We ran HSE06 on La2Pt3Pb2Bi2 (P-4m2) and found that its calculated bandgap energy is 0.00 eV.